r2SCAN predicts that Zn₃O₂ in No. 36 has an E_form of -1.26 eV per atom.

r2SCAN+rVV10 gives InBrF₂ in No. 63 a modulus of rigidity of 12 GPa and a modulus of elasticity in tension of 32 GPa.

G0W0 from HSE06 with spin-orbit coupling gives Na3LiCd2Bi2O in Immm (start: HSE06) an energy margin of the class assignment at the G0W0 level of 0.31 eV, an E_inv (G0W0, negative for inverted bands) of -0.31 eV and a persistent inversion energy in the single-shot GW approximation of -0.31 eV.

r2SCAN predicts that SrLa in P2/c has a net spin moment of 0.00 μ_B/atom.

r2SCAN gives SrMgZr2N4 in R-3m an average volume per atom of 13.0 A^3/atom.

r2SCAN+U+rVV10 gives CoSbO3 in P21 a net spin moment of 0.00 μ_B/atom.

r2SCAN predicts that CsMn₂SbBr₂ in No. 35 has an average volume per atom of 30.7 A^3/atom.

r2SCAN+rVV10 gives CsK₂As in No. 225 a modulus of rigidity of 11 GPa and a modulus of elasticity in tension of 27 GPa.

r2SCAN gives the (100) face of γ′-vanadium pentoxide an ionization energy of 8.39 eV.

r2SCAN predicts that AgAl₃O₅ in No. 187 has a net spin moment of 0.00 μ_B/atom.

r2SCAN+rVV10 predicts that P2O5 in P21/m has an E_form of -2.13 eV per atom. In experiments on P4O10 (phase not stated), the formation enthalpy is -2984 kJ/mol, or -2.209 eV/atom (298 K, relative to white P).

r2SCAN gives BaAg₃P in No. 156 a calculated density of 7.16 g/cm³, an energy relative to the most stable decomposition products of 33 meV/atom, a cohesive energy of 3.31 eV per atom and an electronic DOS g(E_F) of 0.13 per eV per atom.

r2SCAN+U, by a search for non-collinear orders predicts that NaFe₃Pd₂O₉ in No. 167 has a total magnetic moment allowing for noncollinear order of 0.00 μB per formula unit.

GW (G0W0 from r2SCAN) gives Na₁₀CaIn₈TiS₂₀ in No. 10 (start: r²SCAN) a calculated band gap of 2.05 eV.

r2SCAN gives Co₂NiGa₃ in No. 164 a modulus of rigidity of 80 GPa and a modulus of elasticity in tension of 209 GPa.

r2SCAN gives RbTiTe₂ in No. 12 (remark: the magnetic order is undecided) a maximum local magnetic moment of 0.90 μB, a saturation magnetization of 0.00 T and an E(lowest non-FM order) − E(FM) of -1 meV per magnetic atom.

r2SCAN+rVV10 gives LaWO₅ in No. 2 a calculated band gap of 3.34 eV.

r2SCAN predicts that the (105) face of Ti₃W₅Ir₂ in No. 123 has a surface energy per unit area of 2.84 J/m².

r2SCAN gives Pa2AsS in R-3m a net spin moment of 0.00 μ_B/atom.

r2SCAN predicts that Tc2Al in I4/mmm has an incompressibility of 244 GPa.

r2SCAN+D4 gives the (0001) surface of Ir2Si3Te3 in R-3 a surface energy per unit area of 1.06 J/m².

r2SCAN predicts that CaMn3Pt2 in P6/mmm has a calculated density of 8.82 g/cm³, an energy relative to the most stable decomposition products of 80 meV/atom, a cohesive energy of 4.44 eV per atom and an electronic DOS g(E_F) of 0.26 per eV per atom.

r2SCAN gives Ta3Fe2Si in P-1 a net spin moment of 0.00 μ_B/atom.

r2SCAN+U gives Fe₃TiO₆ in No. 33 a maximum local magnetic moment of 3.92 μB, a saturation magnetization of 0.00 T and an E(lowest non-FM order) − E(FM) of -133 meV per magnetic atom.

r2SCAN predicts that Hg2SiSF6 in Fd-3m has a calculated density of 6.63 g/cm³, an energy relative to the most stable decomposition products of 81 meV/atom and a cohesive energy of 3.58 eV per atom.

r2SCAN+D4 predicts that Bi₄As₂Te₃ in No. 164 has a calculated density of 7.90 g/cm³, an energy relative to the most stable decomposition products of 61 meV/atom and an electronic DOS g(E_F) of 0.06 per eV per atom.

r2SCAN+U predicts that MnTeO4 in I41md has a modulus of rigidity of 63 GPa and a modulus of elasticity in tension of 169 GPa.

r2SCAN gives the (30-4) surface of BeInAl2SiN5 in P21 a surface energy per unit area of 1.95 J/m².

r2SCAN predicts that the (211) face of MoSi in No. 221 has a workfunction of 4.23 eV.

r2SCAN predicts that Y₂MgPdO₅ in No. 13 has a calculated density of 5.33 g/cm³, an energy relative to the most stable decomposition products of 99 meV/atom and a cohesive energy of 5.98 eV per atom.

r2SCAN predicts that Ta₃Ni₄Sn₄ in No. 121 has an incompressibility of 141 GPa.

HSE06 gives arsenic triselenide in No. 62 a calculated minimum vertical gap between the valence and conduction bands of 1.38 eV. When As2Se3 (phase not stated) is measured, the smallest direct gap is 2.0 eV (single crystal, 300 K, optical absorption).